CuMgO2 (Cmme) was studied in r²SCAN, where its heat of formation equals -1.83 eV atom⁻¹.